Calculated properties

Within HSE06 on r2SCAN geometries, an H that isn't a hydroxyl's at interstitial H (charge 0; with a neutral H atom or a hole on O) in amorphous InGaZnO4 (remark: a learned potential made the glass; such forms are almost never the stable ones; some sites aren't minima in HSE06; most sites ionize in HSE06) is found to have an isotropic ¹H hyperfine coupling (mean over 17 sites) of 952 MHz, an isotropic ¹H hyperfine coupling (lowest of 17 sites) of 597 MHz, an isotropic ¹H hyperfine coupling (highest of 17 sites) of 1172 MHz, a scatter (1σ) of the isotropic ¹H hyperfine coupling (over 17 sites) of 190 MHz, an isotropic ¹H hyperfine coupling (mean over the 4 sites where it's bonded to 1 In and 1 Zn) of 764 MHz and an isotropic ¹H hyperfine coupling (mean over the 9 sites where it's bonded to 1 Zn) of 1096 MHz.
The metal with the most spin at interstitial H (charge 0; with a neutral H atom or a hole on O) in amorphous phase of In-Ga-Zn-O with 1:1:4 cation stoichiometry was studied in LAK on r2SCAN geometries (remark: a learned potential made the glass; the isotropic part lacks core polarization; such forms are almost never the stable ones; most sites ionize in HSE06), where its isotropic ⁶⁷Zn hyperfine coupling (mean over 8 sites where that is Zn) equals -44.0 MHz, its isotropic ⁶⁷Zn hyperfine coupling (lowest of 8 sites where that is Zn) equals -71.0 MHz, its isotropic ⁶⁷Zn hyperfine coupling (highest of 8 sites where that is Zn) equals 7.0 MHz and its scatter (1σ) of the isotropic ⁶⁷Zn hyperfine coupling (over 8 sites where that is Zn) equals 23 MHz.
Within r2SCAN+rVV10, the reaction Ru(tmm)(CO)3 → C7H5O3Ru* + H* (by C-H scission; Ru(tmm)(CO)3 = tricarbonyl(trimethylenemethane)ruthenium) at a full inhibitor layer of acetic acid (bound by AcOH → C2H3O* + O* + ½ H2; 3.9 per nm²), less one molecule per cell, on Mo(110) (clean surface) (simulation cell cross-section 1.54 nm²) (remark: not checked against measurements; no path to this product was searched) is found to have a reaction energy (from the separated reactants to the adsorbed products) of -0.87 eV.
Mo(NH)(CO)* → MoN(CO)* + H* on the Mo/N-terminated β-Mo₂N(001) surface was studied in harmonic transition-state theory on rev-vdW-DF2 (remark: this method missed its lab check on barriers), where its log10 of the forward rate constant in s⁻¹ (200 °C) equals 1.8, its log10 of the forward rate constant in s⁻¹ (300 °C) equals 3.8, its log10 of the forward rate constant in s⁻¹ (400 °C) equals 5.2 and its log10 of the backward rate constant in s⁻¹ (300 °C, per site at unit coverages) equals 3.8.